First-principles data

| Crystal | Case | Theory | Remark | Spin-up minus spin-down s-electron count in the atomic PAW sphere [electrons] | p-projected spin density integrated over the atomic PAW sphere [electrons] |
|---|---|---|---|---|---|
| amorphous-phase InGaZnO4 | O atom (neighbours Ga at 1.85 Å (which has 4 O), Zn at 1.94 Å (4 O), Zn at 1.98 Å (4 O); 2.39 Å from the defect) at interstitial H (charge 0; as H on metal; nearest metals Zn at 2.0 Å, Ga at 2.3 Å, Ga at 2.5 Å, Zn at 2.6 Å and Zn at 2.7 Å) | DFT (r2SCAN) | a learned potential made the glass; the structure isn't a minimum in HSE06; this form is never the stable one in HSE06 | 0.003 | 0.049 |